First-principles data

- HfZrTi2O8 in Imm2, -0.8% biaxial strain in the (001) plane: MACE-MPA-0 (machine-learned potential) volume per atom 11.7 Å3/atom